Simulation summary

* Pd4Ba3Sb4 in C2/m, no. 12: r2SCAN+rVV10 mean Bader effective charge QB of Ba 1.30 e, mean Bader effective charge QB of Pd -0.64 e, mean Bader effective charge QB of Sb -0.34 e
* GaEu3O6 in Cmc2_1, no. 36: DFT-r2SCAN opposite-spin valence band edge below the VBM 1.01 eV, energy separation between the spin-up and spin-down conduction band minima 3.34 eV
* IrFe8Zr3 in R3m, no. 160: DFT-r2SCAN mean Bader basin volume V_Bader of Zr 13.7 Å3, mean Bader basin volume V_Bader of Fe 13.6 Å3, mean Bader basin volume V_Bader of Ir 21.8 Å3
* AuHgAg2I6 in P1, no. 1: r2SCAN+rVV10 mean Bader effective charge QB of Ag 0.36 e, mean Bader effective charge QB of Hg 0.43 e, mean Bader effective charge QB of Au 0.15 e, mean Bader effective charge QB of I -0.22 e
* In7Sb in Fm-3m, no. 225: DFT-r2SCAN N(EF) with SOC 0.42 per eV per atom
* AgLaBaTe2S in Cmcm, no. 63: r2SCAN+rVV10 linear pressure coefficient of Eg -61.2 meV/GPa, calculated change in band gap per unit volumetric strain 2.73 eV, calculated direct band gap deformation potential ∂Eg,dir/∂ln V 1.68 eV, bulk modulus (K) 44.6 GPa
* AgPt5 in Cmmm, no. 65: DFT-r2SCAN N(EF) with SOC 1.04 per eV per atom
* SbPSe3 in Pnma, no. 62: r2SCAN+rVV10 m*h,b 0.29 m_e, a-axis hole effective mass 0.49 m_e, m*h,∥c 1.6 m_e
* RuNiSe4 in P2_1/c, no. 14: DFT-HSE06 calculated lowest direct bandgap 1.03 eV
* Al2Cu2Sc in I4/mmm, no. 139: DFT-r2SCAN Sc 3d PDOS at EF (states/eV/Sc atom) 0.98, Cu 3d PDOS at EF (states/eV/Cu atom) 0.11, Al 3p PDOS at EF (states/eV/Al atom) 0.38
* SrCu2ZnAl in Imm2: DFT-r2SCAN density of states at the Fermi level 0.39 per eV per atom
* SnLa7Cl12 in R-3, no. 148: r2SCAN+rVV10 formation energy from the elements -2.3 eV/atom
* Sn4InAg3Ca2 in P-4m2, no. 115: DFT-r2SCAN R(450 nm) 56 %, R(550 nm) 54 %, R(633 nm) 50 %, R(650 nm) 50 %
* beta-nickel hydroxide: r2SCAN+U+rVV10 mean Bader effective charge QB of Ni 1.36 e, mean Bader effective charge QB of O -1.25 e, mean Bader effective charge QB of H 0.57 e
* Ca2Rh5ZnSi2 in P4/mbm: DFT-r2SCAN plasma frequency 2.92 eV, root-mean-square Fermi velocity 3.71 ×10⁵ m/s, interconnect figure of merit ρλ 24.5 ×10⁻¹⁶ Ω m², smallest intraband plasma frequency 2.60 eV, ωp,max 3.46 eV, resistivity–mean free path product along the best axis 16.2 ×10⁻¹⁶ Ω m²
* Sn4GaAg3Ca2 in P-4m2, no. 115, 119Sn Mössbauer spectrum: DFT-r2SCAN average isomer shift relative to CaSnO3 or SnO2 2.00 mm/s